Relaxed structures from a DFT study of interstitial C near the interface of SiO2 on 4H-SiC(11-20)

They can include metastable forms and reference structures, such as a clean host or a free molecule. Learned potentials proposed many of the starting structures, and made any amorphous part.

A periodic cell (C81H4O57Si106), relaxed in r2SCAN:
248
Lattice="10.6618 0 0 0 10.0772 0 0.455 0.5969 26.1351" pbc="T T T"
C 8.099 2.12 0.509
Si 2.801 0.163 0.609
C 2.821 2.09 0.577
Si 6.343 7.629 0.649
C 6.415 9.526 0.614
Si 8.117 0.217 0.694
Si 4.569 5.204 0.726
C 4.553 7.088 0.665
C 10.037 7.232 0.678
C 1.076 9.523 0.731
Si 1.016 2.643 0.76
Si 6.327 2.729 0.766
C 0.931 4.54 0.768
C 6.332 4.601 0.81
Si 9.917 5.359 0.764
Si 1.163 7.678 0.855
Si 9.02 2.736 2.124
Si 0.125 0.177 2.21
Si 5.447 0.155 2.16
Si 3.696 2.676 2.181
C 3.683 4.561 2.241
C 7.27 7.114 2.207
Si 3.714 7.723 2.245
Si 9.046 7.778 2.2
C 3.67 9.627 2.189
C 9.014 9.664 2.21
C 5.46 2.043 2.255
C 0.12 2.062 2.253
C 9.028 4.629 2.255
Si 1.909 5.172 2.28
Si 7.249 5.23 2.3
C 1.972 7.045 2.348
Si 2.801 0.174 3.744
Si 8.13 0.199 3.747
C 2.795 2.066 3.737
C 8.136 2.094 3.711
C 6.358 9.621 3.72
Si 1.014 2.686 3.788
Si 6.353 2.687 3.778
C 1.018 4.569 3.811
C 6.351 4.579 3.807
Si 4.578 5.206 3.781
Si 9.911 5.219 3.795
C 4.609 7.106 3.77
C 9.915 7.122 3.76
Si 1.036 7.726 3.81
Si 6.38 7.737 3.755
C 1.028 9.616 3.754
Si 0.138 0.172 5.303
Si 5.469 0.171 5.283
C 0.133 2.064 5.322
C 5.468 2.064 5.313
Si 3.689 2.688 5.291
Si 9.021 2.698 5.286
C 3.691 4.578 5.317
C 9.023 4.586 5.324
Si 1.916 5.208 5.334
Si 7.246 5.212 5.33
C 1.923 7.104 5.339
C 7.256 7.109 5.302
Si 3.702 7.729 5.307
Si 9.027 7.738 5.303
C 3.692 9.618 5.289
C 9.017 9.63 5.291
Si 2.805 0.17 6.838
Si 8.135 0.175 6.837
C 2.802 2.065 6.835
C 8.134 2.07 6.835
C 4.589 7.104 6.842
C 9.919 7.11 6.845
Si 6.365 7.731 6.84
C 1.026 9.619 6.848
C 6.358 9.619 6.83
Si 1.024 2.689 6.862
Si 6.356 2.69 6.854
C 1.029 4.578 6.871
C 6.36 4.579 6.864
Si 4.584 5.209 6.855
Si 9.916 5.213 6.858
Si 1.034 7.73 6.866
C 5.469 2.065 8.395
C 10.798 2.067 8.408
Si 3.69 2.686 8.379
Si 9.022 2.692 8.386
C 3.698 4.576 8.393
C 9.03 4.58 8.392
Si 1.923 5.208 8.407
Si 7.254 5.21 8.396
C 1.926 7.105 8.402
C 7.257 7.106 8.378
Si 3.703 7.726 8.381
Si 9.033 7.731 8.386
C 3.692 9.615 8.381
C 9.022 9.62 8.38
Si 5.47 10.247 8.38
Si 10.8 10.25 8.393
C 2.799 2.058 9.911
C 8.132 2.066 9.928
Si 6.355 2.687 9.942
C 6.37 4.576 9.936
Si 4.594 5.204 9.931
Si 9.927 5.209 9.927
C 4.599 7.099 9.908
C 9.931 7.104 9.923
Si 1.042 7.73 9.942
Si 6.375 7.728 9.916
C 1.023 9.621 9.938
C 6.356 9.618 9.922
Si 2.802 10.242 9.926
Si 8.134 10.247 9.923
Si 1.024 2.689 9.956
C 1.04 4.578 9.95
Si 3.681 2.678 11.444
C 7.289 7.104 11.444
Si 3.715 7.713 11.444
C 5.458 2.066 11.488
C 10.787 2.079 11.521
Si 9.016 2.689 11.47
C 3.709 4.561 11.469
C 9.047 4.578 11.463
Si 1.942 5.209 11.489
Si 7.269 5.206 11.468
C 1.941 7.104 11.478
Si 9.063 7.733 11.466
C 3.689 9.603 11.469
C 9.018 9.62 11.461
Si 5.454 10.251 11.464
Si 10.795 10.255 11.486
C 2.751 2.032 12.927
C 4.656 7.038 12.921
C 8.098 2.043 13.004
Si 6.345 2.686 13.046
C 6.392 4.569 13.024
Si 4.61 5.16 13.014
Si 9.966 5.226 12.981
C 9.97 7.109 13.012
Si 1.09 7.74 13.041
Si 6.395 7.737 12.959
C 1.012 9.615 13.024
C 6.315 9.628 12.998
Si 2.778 10.229 13.011
Si 8.097 10.222 12.999
Si 1.033 2.722 13.075
C 1.098 4.621 13.065
Si 3.873 7.678 14.435
Si 3.582 2.593 14.452
Si 8.988 2.722 14.455
C 9.053 4.601 14.489
Si 7.308 5.297 14.497
C 7.284 7.156 14.494
Si 9.042 7.693 14.539
C 3.73 9.519 14.514
C 9.005 9.55 14.48
Si 10.713 10.212 14.527
C 5.37 2.039 14.577
C 10.734 2.029 14.596
C 3.741 4.497 14.6
Si 2.006 5.323 14.625
C 2.086 7.206 14.589
Si 5.461 10.22 14.595
H 8.512 9.926 15.384
H 2.883 2.079 15.646
O 4.797 7.263 15.759
O 6.229 9.468 15.841
O 5.483 2.694 15.893
O 0.975 5.039 15.853
O 6.465 5 15.862
Si 10.027 5.292 15.936
O 9.723 6.906 15.862
O 0.576 9.474 15.887
O 3.081 9.473 15.852
O 8.465 2.32 15.975
O 0.354 2.414 16.006
Si 5.014 4.29 15.991
Si 6.34 7.821 15.97
Si 1.794 8.414 16.035
Si 9.699 2.769 16.961
O 9.615 4.391 17.238
O 4.399 4.66 17.423
O 7.084 7.495 17.381
O 1.639 7.695 17.474
O 9.706 1.991 18.346
Si 7.016 8.026 18.923
Si 4.593 4.339 18.982
O 5.532 8.658 18.959
Si 1.495 7.803 19.088
O 3.839 2.972 19.308
O 6.157 4.213 19.335
O 8.238 9.021 19.32
O 10.808 8.58 19.498
O 2.872 8.478 19.562
O 4.184 0.538 19.781
Si 9.381 2.074 19.925
O 3.898 5.494 19.865
O 1.444 6.385 19.879
Si 4.323 9.037 19.939
O 7.105 6.883 20.05
O 7.83 2.403 20.173
O 1.761 1.801 20.282
Si 3.379 1.803 20.29
Si 9.537 9.157 20.336
O 9.745 0.662 20.584
Si 6.929 3.642 20.64
O 10.28 3.2 20.659
Si 2.576 5.666 20.792
Si 1.078 2.905 21.27
O 1.939 4.278 21.301
O 7.808 4.801 21.324
O 4.691 8.556 21.433
Si 7.241 6.29 21.546
O 5.857 3.232 21.75
O 3.676 1.959 21.869
O 3.109 6.525 22.07
C 1.538 9.368 22.19
O 5.784 6.318 22.265
Si 4.502 7.297 22.43
O 8.306 7.046 22.494
Si 9.006 8.508 22.604
Si 5.005 2.27 22.701
O 1.008 2.3 22.78
O 2.334 9.64 22.937
O 5.828 0.937 23.015
O 7.887 9.562 23.126
O 10.139 8.42 23.811
Si 7.139 0.67 23.924
O 8.038 2.03 23.913
O 4.472 7.856 23.94
O 10.026 3.761 24.027
O 4.593 2.993 24.068
Si 0.85 3.136 24.151
O 2.22 4.024 24.324
O 7.585 4.574 24.416
Si 8.626 3.304 24.728
Si 3.63 3.7 25.13
Si 10.29 9.002 25.323
O 7.444 7.416 25.447
Si 3.977 8.349 25.382
O 6.453 10.489 25.394
O 4.286 5.134 25.547
Si 7.762 5.794 25.5
O 0.956 9.975 25.504
O 3.881 9.988 25.481
O 9.131 10.125 25.495
O 0.755 2.464 25.627
H 6.011 2.89 25.741
O 9.372 5.64 25.668
O 2.477 7.752 25.678
H 1.915 5.537 26.036

A periodic cell (C81H4O57Si106, charge +2), relaxed in r2SCAN:
248
Lattice="10.6618 0 0 0 10.0772 0 0.455 0.5969 26.1351" pbc="T T T"
C 8.097 2.105 0.518
Si 2.804 0.152 0.635
C 2.82 2.068 0.59
C 6.422 9.508 0.629
Si 8.123 0.204 0.713
Si 4.564 5.174 0.714
C 4.557 7.066 0.686
C 10.047 7.216 0.726
Si 6.348 7.612 0.671
Si 1.018 2.632 0.794
Si 6.324 2.715 0.767
C 0.934 4.525 0.779
C 6.332 4.587 0.811
Si 9.92 5.345 0.777
C 1.085 9.508 0.761
Si 1.171 7.662 0.893
Si 9.019 2.725 2.136
Si 5.451 0.144 2.17
Si 0.128 0.17 2.232
Si 3.697 2.663 2.189
C 3.683 4.546 2.24
C 7.274 7.1 2.225
Si 9.048 7.766 2.23
C 3.676 9.611 2.203
C 9.018 9.654 2.227
C 5.46 2.032 2.259
C 0.118 2.053 2.281
C 9.027 4.616 2.264
Si 1.911 5.159 2.289
Si 7.247 5.217 2.305
Si 3.721 7.707 2.267
C 1.983 7.029 2.375
C 2.795 2.057 3.745
C 8.134 2.086 3.721
C 6.361 9.612 3.729
Si 2.804 0.166 3.754
Si 8.131 0.194 3.759
Si 1.014 2.68 3.804
Si 6.352 2.68 3.782
C 1.018 4.56 3.822
C 6.35 4.569 3.813
Si 4.579 5.197 3.78
Si 9.911 5.212 3.802
C 4.615 7.095 3.784
C 9.919 7.113 3.78
Si 1.039 7.718 3.828
Si 6.383 7.729 3.768
C 1.031 9.607 3.768
Si 0.138 0.17 5.312
Si 5.469 0.167 5.288
C 0.131 2.059 5.334
C 5.467 2.059 5.318
Si 3.689 2.684 5.292
Si 9.021 2.695 5.291
C 3.691 4.573 5.32
C 9.022 4.58 5.332
Si 1.917 5.206 5.338
Si 7.246 5.209 5.333
C 7.259 7.104 5.311
Si 3.705 7.725 5.314
Si 9.029 7.735 5.316
C 3.694 9.612 5.295
C 9.019 9.625 5.299
C 1.928 7.099 5.351
Si 2.806 0.171 6.837
Si 8.134 0.176 6.841
C 2.801 2.064 6.837
C 8.132 2.069 6.841
C 4.593 7.103 6.845
Si 6.367 7.731 6.844
C 6.36 9.617 6.833
Si 1.024 2.691 6.863
Si 6.356 2.691 6.852
C 1.029 4.577 6.876
C 6.359 4.578 6.869
Si 4.585 5.21 6.852
Si 9.917 5.214 6.859
C 9.922 7.109 6.853
Si 1.036 7.731 6.87
C 1.028 9.618 6.852
C 5.466 2.067 8.397
C 10.795 2.071 8.41
Si 3.689 2.692 8.371
Si 9.022 2.697 8.383
C 3.698 4.579 8.393
C 9.029 4.583 8.397
Si 1.924 5.215 8.402
Si 7.255 5.216 8.394
C 1.929 7.109 8.401
C 7.261 7.108 8.381
Si 3.705 7.73 8.375
Si 9.034 7.735 8.387
C 3.695 9.618 8.375
C 9.024 9.624 8.381
Si 5.47 10.251 8.377
Si 10.799 10.256 8.39
C 2.796 2.066 9.905
C 8.129 2.073 9.931
Si 1.023 2.701 9.945
Si 6.356 2.697 9.932
C 1.039 4.586 9.949
C 6.37 4.583 9.94
Si 4.595 5.214 9.923
Si 9.927 5.219 9.923
C 4.603 7.105 9.901
C 9.934 7.112 9.924
Si 1.043 7.739 9.929
Si 6.378 7.735 9.912
C 1.025 9.63 9.931
C 6.359 9.624 9.918
Si 2.802 10.251 9.91
Si 8.135 10.255 9.917
Si 3.679 2.695 11.426
C 7.294 7.113 11.443
Si 3.717 7.724 11.423
C 3.693 9.613 11.447
C 5.455 2.075 11.485
C 10.783 2.093 11.515
Si 9.013 2.706 11.464
C 3.707 4.574 11.465
C 9.045 4.59 11.466
Si 1.94 5.224 11.477
Si 7.27 5.219 11.465
C 1.942 7.116 11.46
Si 9.063 7.746 11.459
C 9.022 9.634 11.456
Si 5.457 10.26 11.452
Si 10.795 10.272 11.47
C 2.749 2.05 12.916
C 4.666 7.049 12.898
Si 6.403 7.748 12.949
C 8.093 2.059 13.014
Si 6.341 2.704 13.027
C 6.388 4.58 13.032
Si 4.61 5.172 13.002
Si 9.958 5.247 12.978
C 9.966 7.129 13.012
Si 1.083 7.762 13
C 1.015 9.638 13.01
C 6.325 9.639 12.986
Si 8.1 10.239 12.986
Si 2.785 10.25 12.97
Si 1.028 2.747 13.055
C 1.092 4.642 13.06
Si 3.566 2.616 14.437
Si 3.885 7.696 14.39
Si 8.985 2.75 14.462
C 9.045 4.63 14.498
Si 7.292 5.312 14.513
C 2.095 7.239 14.526
C 7.274 7.171 14.505
Si 9.034 7.72 14.535
C 3.751 9.551 14.456
C 8.997 9.576 14.471
Si 10.7 10.251 14.495
C 5.366 2.049 14.59
C 10.735 2.064 14.582
C 3.733 4.516 14.595
Si 2.003 5.35 14.604
Si 5.489 10.229 14.578
H 8.511 9.96 15.376
H 2.887 2.104 15.642
O 4.76 7.283 15.744
O 0.982 5.108 15.85
O 6.213 9.472 15.849
O 3.077 9.554 15.765
O 5.506 2.709 15.872
O 6.428 5.025 15.883
Si 10.028 5.338 15.924
O 9.718 6.952 15.874
Si 1.807 8.49 15.881
O 0.568 9.521 15.862
O 8.493 2.352 16
O 0.38 2.46 15.981
Si 4.982 4.302 15.996
Si 6.308 7.823 15.967
Si 9.742 2.825 16.953
O 9.643 4.446 17.242
O 1.74 7.774 17.336
O 4.303 4.578 17.43
O 6.971 7.464 17.411
O 9.813 2.097 18.368
Si 1.349 8.113 18.819
Si 6.94 8.008 18.94
Si 4.407 4.28 19
O 5.385 8.449 19.105
O 8.128 9.12 19.124
O 10.811 9.105 19.089
O 3.827 2.829 19.344
O 5.935 4.419 19.469
O 0.495 6.636 19.453
O 3.79 10.369 19.545
O 2.661 8.098 19.713
O 3.501 5.38 19.812
Si 9.322 2.236 19.898
O 7.78 2.651 19.955
Si 4.102 8.863 19.968
Si 9.468 9.365 20.008
O 7.28 6.991 20.139
Si 3.283 1.628 20.256
O 1.666 1.681 20.339
C 0.812 6.04 20.445
O 9.481 0.784 20.558
Si 6.81 3.723 20.645
O 10.282 3.214 20.772
Si 2.544 5.433 21.101
O 9.655 8.463 21.33
Si 1.021 2.708 21.411
O 7.715 4.817 21.389
O 2.027 3.996 21.53
O 4.384 8.584 21.521
Si 7.221 6.324 21.614
O 5.797 3.128 21.721
O 3.734 1.637 21.797
O 5.694 6.376 22.159
O 3.089 6.378 22.261
Si 4.429 7.307 22.508
Si 4.99 2.123 22.68
O 8.18 6.972 22.733
Si 8.999 8.361 22.821
O 0.951 2.09 22.9
O 5.887 0.849 23.014
O 7.975 9.55 23.142
Si 7.19 0.636 23.95
O 8.051 2.013 23.922
O 10.178 8.309 23.928
O 4.514 2.88 24.009
O 10.039 3.723 24.038
O 4.488 7.852 23.998
Si 0.829 3.04 24.218
O 2.196 3.935 24.341
O 7.591 4.555 24.427
Si 8.63 3.287 24.744
Si 3.63 3.632 25.125
Si 3.976 8.349 25.437
Si 10.313 8.979 25.398
O 6.474 10.455 25.403
O 4.303 5.071 25.523
Si 7.77 5.781 25.507
O 7.452 7.407 25.466
O 0.974 9.958 25.535
O 3.879 9.986 25.494
O 9.146 10.104 25.515
O 0.72 2.422 25.703
H 6.007 2.875 25.737
O 9.382 5.633 25.67
O 2.48 7.739 25.709
H 1.92 5.511 26.042

A periodic cell (C81H4O57Si106, charge +2), relaxed in r2SCAN:
248
Lattice="10.6618 0 0 0 10.0772 0 0.455 0.5969 26.1351" pbc="T T T"
C 8.116 2.124 0.505
Si 2.817 0.178 0.643
C 2.833 2.096 0.592
C 6.435 9.53 0.616
Si 8.136 0.222 0.708
Si 4.589 5.194 0.723
C 4.582 7.087 0.705
C 10.068 7.237 0.727
Si 6.372 7.633 0.673
Si 1.034 2.659 0.796
Si 6.341 2.735 0.766
C 0.954 4.55 0.774
C 6.355 4.605 0.811
Si 9.938 5.366 0.78
C 1.102 9.532 0.757
Si 1.192 7.687 0.893
Si 9.035 2.748 2.139
Si 0.143 0.19 2.231
Si 5.464 0.166 2.167
Si 3.715 2.688 2.197
C 3.701 4.568 2.236
C 7.294 7.122 2.221
Si 9.066 7.788 2.235
C 3.691 9.634 2.202
C 9.032 9.675 2.218
C 0.133 2.074 2.27
C 5.478 2.054 2.252
C 9.045 4.638 2.26
Si 1.929 5.182 2.294
Si 7.267 5.239 2.31
Si 3.738 7.73 2.282
C 2 7.052 2.372
C 2.809 2.08 3.741
C 8.149 2.108 3.714
C 6.375 9.635 3.722
Si 2.816 0.189 3.757
Si 8.145 0.215 3.756
Si 1.029 2.703 3.804
Si 6.368 2.702 3.783
C 1.034 4.583 3.817
C 6.367 4.592 3.81
Si 4.596 5.22 3.786
Si 9.928 5.234 3.805
C 4.632 7.118 3.789
C 9.934 7.135 3.779
Si 1.052 7.741 3.828
Si 6.398 7.752 3.77
C 1.044 9.63 3.764
Si 0.149 0.192 5.311
Si 5.481 0.19 5.285
C 0.144 2.082 5.328
C 5.481 2.083 5.312
Si 3.703 2.707 5.295
Si 9.034 2.717 5.292
C 3.705 4.596 5.317
C 9.036 4.604 5.328
Si 1.931 5.227 5.341
Si 7.261 5.231 5.336
C 1.94 7.122 5.349
C 7.272 7.127 5.31
Si 3.717 7.748 5.318
Si 9.041 7.758 5.316
C 3.706 9.636 5.293
C 9.031 9.648 5.295
Si 2.816 0.195 6.835
Si 8.145 0.199 6.837
C 2.812 2.088 6.834
C 8.143 2.093 6.835
C 4.604 7.126 6.846
Si 6.377 7.754 6.843
C 6.37 9.642 6.829
Si 1.035 2.713 6.865
Si 6.367 2.713 6.853
C 1.04 4.601 6.873
C 6.371 4.602 6.866
Si 4.597 5.232 6.855
Si 9.928 5.237 6.86
C 9.931 7.133 6.852
Si 1.045 7.754 6.868
C 1.038 9.642 6.85
Si 0.146 0.202 8.388
Si 5.478 0.198 8.372
C 5.476 2.092 8.393
C 10.805 2.095 8.408
Si 3.699 2.715 8.373
Si 9.03 2.72 8.382
C 3.707 4.603 8.392
C 9.038 4.608 8.393
Si 1.933 5.237 8.404
Si 7.263 5.238 8.395
C 1.937 7.132 8.4
C 7.268 7.132 8.381
Si 3.712 7.754 8.374
Si 9.041 7.759 8.384
C 3.703 9.642 8.373
C 9.032 9.648 8.378
C 2.804 2.091 9.905
C 8.137 2.098 9.925
Si 1.031 2.723 9.949
Si 6.361 2.719 9.934
C 1.045 4.609 9.949
C 6.376 4.607 9.939
Si 4.601 5.236 9.923
Si 9.933 5.242 9.92
C 4.609 7.128 9.9
C 9.94 7.136 9.923
Si 1.048 7.763 9.925
Si 6.383 7.76 9.909
C 6.365 9.649 9.916
C 1.031 9.655 9.933
Si 2.809 10.276 9.905
Si 8.141 10.28 9.912
Si 3.684 2.716 11.43
C 7.299 7.138 11.444
Si 3.721 7.749 11.417
C 3.697 9.638 11.442
Si 5.462 10.287 11.446
C 5.46 2.102 11.484
C 10.789 2.118 11.519
Si 9.019 2.727 11.458
C 3.71 4.597 11.466
C 9.049 4.614 11.461
Si 1.945 5.246 11.477
Si 7.273 5.242 11.465
C 1.945 7.14 11.46
Si 9.066 7.772 11.454
C 9.028 9.658 11.454
Si 10.8 10.297 11.47
C 2.748 2.075 12.918
C 4.672 7.07 12.893
Si 6.405 7.777 12.944
C 8.098 2.085 12.998
Si 6.343 2.725 13.034
C 6.392 4.607 13.033
Si 4.613 5.196 12.999
Si 9.961 5.271 12.966
C 9.966 7.153 13.013
Si 1.083 7.786 12.993
C 1.018 9.663 13.02
C 6.331 9.665 12.984
Si 2.789 10.276 12.96
Si 8.104 10.265 12.977
Si 1.032 2.766 13.065
C 1.093 4.664 13.064
Si 3.577 2.629 14.438
Si 8.979 2.771 14.439
Si 3.884 7.724 14.371
C 3.762 9.571 14.432
C 9.043 4.651 14.488
Si 7.285 5.341 14.51
C 7.273 7.2 14.511
C 2.095 7.258 14.52
Si 9.032 7.748 14.529
C 8.998 9.601 14.473
Si 10.701 10.268 14.507
C 5.367 2.079 14.568
C 10.725 2.083 14.601
C 3.733 4.542 14.6
Si 2.006 5.37 14.599
Si 5.48 10.265 14.563
H 8.498 9.982 15.371
H 2.882 2.138 15.644
O 4.748 7.316 15.743
O 3.071 9.599 15.743
Si 1.826 8.523 15.849
O 6.203 9.509 15.847
O 5.496 2.735 15.885
O 0.983 5.128 15.856
O 6.426 5.067 15.89
Si 10.028 5.359 15.889
O 9.715 6.972 15.88
O 0.56 9.519 15.885
O 8.44 2.398 15.973
O 0.336 2.473 16.026
Si 4.991 4.315 15.979
Si 6.291 7.862 15.955
Si 9.669 2.852 16.941
O 9.63 4.485 17.235
O 1.867 7.789 17.315
O 6.91 7.515 17.436
O 4.337 4.566 17.459
O 9.613 2.144 18.371
Si 1.475 7.974 18.803
Si 4.589 4.07 18.945
Si 6.934 8.041 18.958
O 0.576 6.25 19.133
O 4.072 2.577 19.23
O 5.408 8.589 19.197
O 10.885 8.842 19.165
O 8.187 9.087 19.153
O 6.121 4.233 19.371
C 10.239 5.727 19.377
O 3.374 10.178 19.617
O 2.743 7.744 19.746
Si 9.259 2.135 19.932
O 3.736 5.075 19.978
Si 4.046 8.778 20.014
Si 9.54 9.264 20.03
O 7.248 6.973 20.13
Si 3.263 1.59 20.21
O 1.715 2.05 20.236
O 7.709 2.376 20.256
O 9.703 0.701 20.49
Si 6.829 3.638 20.708
O 10.139 3.21 20.769
Si 2.909 5.262 21.286
Si 0.932 2.894 21.359
O 7.732 4.783 21.373
O 9.668 8.394 21.364
O 1.617 4.415 21.458
Si 7.258 6.298 21.605
O 4.347 8.582 21.572
O 3.747 1.62 21.741
O 5.666 3.267 21.747
O 5.735 6.381 22.166
O 3.203 6.352 22.357
Si 4.528 7.345 22.585
Si 4.972 2.133 22.676
O 8.195 6.943 22.738
O 1.044 2.246 22.82
Si 9.002 8.34 22.855
O 5.943 0.907 22.959
O 7.977 9.545 23.12
Si 7.224 0.659 23.94
O 8.093 2.032 23.897
O 10.184 8.31 23.947
O 4.46 2.846 24.006
O 10.056 3.75 24.009
O 4.584 7.896 24.05
Si 0.867 3.125 24.198
O 2.238 4.02 24.305
O 7.613 4.571 24.421
Si 8.655 3.305 24.747
Si 3.645 3.659 25.145
Si 10.326 9.001 25.413
O 6.491 10.479 25.376
O 4.347 5.089 25.509
Si 7.791 5.797 25.513
O 7.469 7.423 25.459
Si 4.01 8.386 25.481
O 0.983 9.984 25.526
O 3.905 10.019 25.499
O 9.152 10.122 25.499
O 0.77 2.469 25.66
H 6.021 2.903 25.729
O 9.405 5.647 25.664
O 2.511 7.771 25.701
H 1.942 5.541 26.042

A periodic cell (C81H4O57Si106, charge +1, net moment 1 μB), relaxed in r2SCAN:
248
Lattice="10.6618 0 0 0 10.0772 0 0.455 0.5969 26.1351" pbc="T T T"
C 8.089 2.122 0.521
Si 2.815 0.173 0.596
C 2.829 2.101 0.564
C 4.574 7.099 0.616
Si 4.566 5.212 0.71
Si 6.325 7.692 0.699
C 1.096 9.525 0.746
C 6.399 9.569 0.67
Si 8.113 0.24 0.762
Si 1.022 2.649 0.762
Si 6.319 2.745 0.766
C 0.94 4.547 0.778
C 6.341 4.637 0.803
Si 9.934 5.365 0.792
C 10.068 7.234 0.776
Si 1.194 7.68 0.894
Si 9.026 2.744 2.142
Si 0.137 0.19 2.225
Si 5.448 0.174 2.216
Si 3.698 2.687 2.177
C 3.696 4.573 2.229
C 7.285 7.132 2.192
Si 3.734 7.738 2.245
C 3.68 9.638 2.182
C 9.023 9.676 2.248
C 0.124 2.072 2.255
C 5.466 2.061 2.255
C 9.031 4.638 2.261
Si 1.921 5.177 2.288
Si 7.26 5.245 2.308
Si 9.069 7.793 2.257
C 2.006 7.049 2.367
Si 2.806 0.185 3.746
C 2.801 2.078 3.729
C 8.14 2.106 3.718
C 6.367 9.634 3.745
Si 8.139 0.214 3.781
Si 1.019 2.696 3.794
Si 6.36 2.703 3.787
C 1.026 4.578 3.812
C 6.359 4.594 3.802
Si 4.586 5.217 3.78
Si 9.921 5.227 3.81
C 4.625 7.118 3.761
C 9.927 7.129 3.79
Si 1.051 7.736 3.826
Si 6.386 7.754 3.771
C 1.036 9.624 3.758
Si 0.144 0.183 5.313
Si 5.473 0.184 5.303
C 0.138 2.074 5.321
C 5.473 2.078 5.312
Si 3.693 2.699 5.291
Si 9.028 2.708 5.298
C 3.698 4.59 5.309
C 9.029 4.595 5.327
Si 1.923 5.217 5.34
Si 7.255 5.223 5.337
C 1.934 7.113 5.342
C 7.267 7.119 5.299
Si 3.71 7.741 5.307
Si 9.038 7.749 5.327
C 3.698 9.63 5.284
C 9.025 9.64 5.307
Si 2.809 0.182 6.837
C 2.806 2.076 6.827
C 8.137 2.08 6.836
C 4.597 7.114 6.832
Si 6.37 7.742 6.844
C 1.032 9.629 6.846
C 6.363 9.63 6.835
Si 8.139 0.187 6.851
Si 1.029 2.7 6.865
Si 6.36 2.701 6.859
C 1.034 4.588 6.867
C 6.364 4.59 6.86
Si 4.59 5.219 6.853
Si 9.922 5.223 6.866
C 9.926 7.119 6.854
Si 1.041 7.741 6.87
C 5.471 2.075 8.392
C 10.8 2.077 8.402
Si 3.693 2.697 8.376
Si 9.025 2.702 8.39
C 3.702 4.586 8.384
C 9.033 4.59 8.391
Si 1.927 5.218 8.405
Si 7.258 5.22 8.398
C 1.932 7.114 8.392
C 7.263 7.115 8.374
Si 3.707 7.737 8.373
Si 9.037 7.741 8.393
C 3.697 9.625 8.37
C 9.026 9.63 8.382
Si 5.472 10.258 8.384
Si 10.802 10.261 8.394
C 2.8 2.068 9.901
C 8.132 2.075 9.925
Si 6.357 2.697 9.942
C 1.041 4.586 9.94
C 6.372 4.586 9.932
Si 4.596 5.214 9.925
Si 9.928 5.219 9.927
C 4.604 7.107 9.891
C 9.934 7.114 9.92
Si 1.044 7.74 9.929
Si 6.378 7.738 9.914
C 1.025 9.632 9.929
C 6.359 9.627 9.918
Si 2.803 10.253 9.915
Si 8.136 10.257 9.924
Si 1.026 2.699 9.953
Si 3.681 2.689 11.436
C 1.941 7.111 11.449
C 7.293 7.112 11.438
Si 3.716 7.721 11.422
C 3.691 9.611 11.447
C 5.458 2.075 11.483
C 10.786 2.089 11.512
Si 9.016 2.7 11.469
C 3.708 4.57 11.457
C 9.046 4.587 11.458
Si 1.941 5.217 11.477
Si 7.27 5.215 11.466
Si 9.062 7.743 11.463
C 9.02 9.63 11.456
Si 5.456 10.26 11.459
Si 10.794 10.268 11.477
C 2.749 2.043 12.914
C 4.667 7.041 12.886
C 8.099 2.053 13.001
Si 6.344 2.695 13.045
C 1.091 4.627 13.048
C 6.391 4.577 13.019
Si 4.611 5.165 13.001
Si 9.961 5.236 12.977
C 9.963 7.119 13.007
Si 6.399 7.746 12.951
Si 1.082 7.75 12.998
C 1.012 9.627 13.01
C 6.321 9.637 12.99
Si 2.779 10.241 12.981
Si 8.098 10.233 12.992
Si 1.031 2.731 13.068
Si 3.578 2.6 14.442
Si 3.869 7.686 14.376
Si 8.987 2.733 14.455
C 9.048 4.612 14.488
Si 7.299 5.304 14.499
C 2.089 7.211 14.5
C 7.272 7.164 14.501
Si 9.033 7.705 14.538
C 3.741 9.529 14.461
C 8.999 9.561 14.474
Si 10.708 10.22 14.517
C 5.367 2.046 14.575
C 10.734 2.038 14.596
C 3.734 4.506 14.584
Si 2.002 5.333 14.595
Si 5.465 10.226 14.584
H 8.506 9.941 15.377
H 2.874 2.093 15.634
O 4.753 7.259 15.719
O 0.973 5.059 15.825
O 3.065 9.499 15.778
O 6.202 9.458 15.845
O 5.473 2.707 15.888
O 6.443 5.015 15.862
Si 10.027 5.307 15.928
O 9.705 6.919 15.868
Si 1.806 8.412 15.912
O 0.567 9.454 15.869
O 8.464 2.335 15.978
O 0.354 2.42 16.01
Si 4.992 4.301 15.984
Si 6.288 7.808 15.964
Si 9.699 2.787 16.96
O 9.625 4.409 17.237
O 1.751 7.556 17.264
O 4.354 4.653 17.418
O 6.891 7.447 17.436
O 9.691 2.02 18.356
Si 1.865 7.758 18.844
Si 7.194 8.097 18.892
O 8.684 8.766 18.855
Si 4.558 4.237 18.954
O 3.44 8.003 19.132
O 3.942 2.78 19.186
O 0.784 8.93 19.225
O 5.948 9.097 19.183
O 6.136 4.205 19.295
O 3.729 10.407 19.639
O 1.508 6.422 19.683
Si 4.471 9.019 19.836
Si 9.945 9.105 19.826
Si 9.319 1.987 19.924
O 3.816 5.247 19.955
Si 3.269 1.736 20.184
O 1.671 1.945 20.212
O 7.766 2.333 20.171
O 7.246 7.096 20.168
O 9.694 0.499 20.433
Si 6.894 3.615 20.596
Si 2.472 5.663 20.747
O 10.129 3.075 20.796
Si 0.987 2.934 21.296
O 1.703 4.379 21.335
O 7.734 4.822 21.261
C 9.91 8.007 21.369
O 4.608 8.625 21.4
Si 7.117 6.277 21.549
O 3.659 1.875 21.747
O 5.827 3.222 21.721
O 10.553 7.084 21.712
O 2.97 6.608 21.98
O 5.593 6.294 22.098
Si 4.372 7.336 22.343
Si 4.923 2.279 22.632
O 1.059 2.286 22.794
O 7.981 6.852 22.804
O 5.735 0.962 23.05
O 7.562 9.398 23.463
Si 8.311 8.046 23.784
O 8.022 1.946 23.924
O 4.405 7.856 23.881
Si 6.972 0.716 24.029
O 4.502 3.018 23.988
O 10.01 3.699 24.027
O 9.872 8.206 24.146
Si 0.856 3.123 24.156
O 2.183 4.066 24.348
O 7.596 4.488 24.432
Si 8.635 3.212 24.736
Si 3.609 3.72 25.112
O 7.528 7.419 25.272
Si 3.947 8.348 25.341
O 3.847 9.983 25.446
O 6.357 0.582 25.535
O 4.3 5.143 25.526
Si 7.794 5.693 25.498
Si 10.303 9.006 25.486
O 0.974 9.959 25.506
O 0.761 2.456 25.636
O 9.141 10.132 25.585
H 5.98 2.98 25.731
O 9.396 5.659 25.669
O 2.472 7.735 25.701
H 1.912 5.547 26.041
